First-principles data

With rev-vdW-DF2, we obtain for an adsorbed Ru atom on Si-covered Ru(0001) (Si coverage 15.7 nm⁻²) (1.02 nm² cell) (remark: the layer is metastable) a q_Bader(ads) of -1.00 e, a work function shift upon adsorption of -0.49 eV and a top harmonic vibrational frequency of the adsorbed species of 200 cm^-1.
With r2SCAN+rVV10, we obtain for tBuNH2 adsorbed on hydroxylated α-Al2O3(0001), with 15.3 bridging OH per nm² (coverage 0.73 per nm², intact) a total Bader charge summed over the adsorbate atoms, net of nuclear charge of 0.01 e and an adsorbate-induced shift of the vacuum level of -0.08 eV.
Calculations on BBB adsorbed on Ir(111) with rev-vdW-DF2 yield a q_Bader(ads) of 0.48 e, an adsorption-induced work function shift Δφ for a surface area of 1.03 nm² per adsorbate of -0.11 eV and a top harmonic vibrational frequency of the adsorbed species of 924 cm^-1.
With r2SCAN+rVV10, we obtain for GaEt3 adsorbed on Si(111), with one CH3 on each top Si atom (coverage 0.87 per nm², intact) a total Bader charge summed over the adsorbate atoms, net of nuclear charge of -0.02 e and an adsorbate-induced shift of the vacuum level of 0.08 eV.